aqueous [Ti(C6H6O7)(OH)(H2O)2]⁺, distorted octahedral, singlet, ligand bound by 1 alcohol O and 2 carboxyl O, protonated at carboxyl O ×2; ligand, in any protonation state: citrate | ωB97M-V/SMD//B3LYP-D4 with no outer waters | intrinsic atomic orbital partial charge on titanium 1.52 e | q(citrate), IAO -0.71 e | sum of IAO atomic charges over the OH ligand -0.26 e | average intrinsic atomic orbital (IAO) charge per coordinated water molecule 0.22 e | most positive H atomic charge (IAO) 0.456 e
aqueous [TiCl(OH)2(H2O)3], octahedral, doublet | ωB97M-V/SMD//B3LYP-D4 with no outer waters | intrinsic atomic orbital partial charge on titanium 1.29 e | q_IAO(Cl ligand) -0.71 e | average intrinsic atomic orbital (IAO) charge per coordinated water molecule 0.15 e | ⟨q_IAO⟩ of the OH ligands -0.52 e | most positive H atomic charge (IAO) 0.434 e | Nα − Nβ on Ti 0.98